Computed values

1. (11-20) MgLaPt4Al2 surface (R-3m), 10.7 Å thin film: DFT-r2SCAN calculated band gap 0.0 eV
2. (001) TiNb2Si6 surface (C222), 19.7 Å thin film: r2SCAN+SOC calculated band gap 0.0 eV
3. Nb3N (Pnma), (100) surface, 8.2 Å film: DFT-PBEsol calculated band gap 0.0 eV
4. (101) BeCu2I4 surface (I-42m), 21.0 Å thin film: DFT-HSE06 calculated band gap 3.8 eV
5. Ba2CaRuO6 (Fm-3m): DFT-HSE06 (remark: not the ground state) calculated band gap 0.0 eV
6. RuBiPb (Fdd2): r2SCAN+rVV10+SOC calculated band gap 0.0 eV
7. (100) BaFe2Si2 surface (I4/mmm), 8.1 Å thin film: DFT-HSE06 calculated band gap 0.0 eV
8. BaPdGe3, (100) film, about 9 Å thick, with Pt for the outermost Pd: DFT-PBEsol calculated band gap 0.0 eV